Computed values

| Formula | Symmetry | Method | Volume [Å³ per atom] |
|---|---|---|---|
| trigonal MgLu₂S₃ | P-3m1 | hybrid DFT (HSE06) | 19.0 |
| tetragonal Li₂PbSnS₂Se₂ | P-42₁m | hybrid DFT (HSE06) | 25.3 |